Compound, Case, Functional, Remark, Mean pre-modification ICOHP of the unbroken back bonds to Zn for a lifted surface O atom that binds 2 added H [eV], Average ICOHP of the intact O–Zn back bonds after modification for a lifted surface O atom bonded to 2 added H [eV]
fluorinated wurtzite ZnO(0001) (5.6 bridging F/nm²) after adsorption of 7.4 HF/nm², A = 1.08 nm² per surface cell, r²SCAN+rVV10, "a rebuilt layer, which a real surface needn't reach; from a provisional projection; the polar slab has an unscreened field", -2.04, -1.09